B2PAs (I-42d)
functional: PET-OMat-S+D3(BJ) (machine-learned potential)
ΔEf: -0.24 eV/atom

orthorhombic Hf1 O8 Ti1 W2 (Imm2)
functional: DFT (r2SCAN)
ΔEf: -2.68 eV/atom

chalcopyrite ZnGeSb2
functional: r²SCAN-L
remark: doubtful: it includes the strain energy of another functional's geometry
ΔEf: -0.05 eV/atom

rhombohedral B2 Bi1 Fe1 O6 (R-3)
functional: DFT (LDA)
remark: not the ground state; doubtful: it includes the strain energy of another functional's geometry
ΔEf: -2.02 eV/atom

trigonal Cd1 O6 S1 Ti1 (P312)
functional: RPA@r²SCAN
ΔEf: -1.72 eV/atom

monoclinic N1 Nb1 O1 (C2/m)
functional: BLYP
ΔEf: -1.96 eV/atom

orthorhombic Cd1 Hg3 S1 Te3 (Amm2)
functional: AM05
ΔEf: -0.23 eV/atom

HfZrTa2Ge2 (I4mm)
functional: PET-MAD-S 1.6 (machine-learned potential)
ΔEf: -0.66 eV/atom

orthorhombic Ir1 Pt1 Ru1 V1 (Pmmm)
functional: DFT-PBEsol
ΔEf: -0.41 eV/atom

Sc3Al2GaN6 (P3m1)
functional: rev-vdW-DF2
ΔEf: -1.45 eV/atom

monoclinic N3 W2 Zr1 (Cm)
functional: SevenNet-0 (machine-learned potential)
remark: doubtful: it relaxed to a cell whose proportions differ from the given one's by over 8%
ΔEf: -0.62 eV/atom

monoclinic Be1 Cd2 Mg1 Se1 Te3 (Cm)
functional: r²SCAN-L
ΔEf: -0.65 eV/atom

BeZn4SSe4 (R3m)
functional: MACE-MPA-0 (machine-learned potential)
ΔEf: -0.73 eV/atom

rhombohedral Ag3 Cs1 K2 Sb2 (R-3m)
functional: PET-OMat-S+D3(BJ) (machine-learned potential)
ΔEf: -0.31 eV/atom

monoclinic Au4 Ca1 Sr1 Y2 Zn4 (C2/m)
functional: PET-MAD-S 1.6 (machine-learned potential)
ΔEf: -0.67 eV/atom

orthorhombic C1 Mo1 N3 Ti3 (Pmm2)
functional: DFT-PBEsol
ΔEf: -1.36 eV/atom

tetragonal Al1 Ir1 O4 (I41md)
functional: SevenNet-l3i5 (machine-learned potential)
ΔEf: -1.65 eV/atom

orthorhombic Sn1 Ta1 V2 (Cmcm)
functional: DFT (r2SCAN)
ΔEf: -0.11 eV/atom

cubic Ag3 As1 Se4 (P-43m)
functional: DFT (r2SCAN)
ΔEf: -0.07 eV/atom

tetragonal In2 Ta1 Ti3 (P4/mmm)
functional: SCAN+rVV10
ΔEf: -0.26 eV/atom

tetragonal Ag1 Cd1 Cu1 Sn1 Te4 (I-4)
functional: DFT (r2SCAN)
ΔEf: -0.27 eV/atom

tetragonal Al4 Y1 Zr5 (P4/mmm)
functional: PET-OMat-S (machine-learned potential)
ΔEf: -0.31 eV/atom

tetragonal Au1 Pd1 Si2 Sr1 (I-4m2)
functional: hybrid DFT (HSE06)
ΔEf: -0.64 eV/atom

orthorhombic Fe1 S1 Sb1 (Pmn21)
functional: hybrid DFT (HSE06)
remark: doubtful
ΔEf: -0.12 eV/atom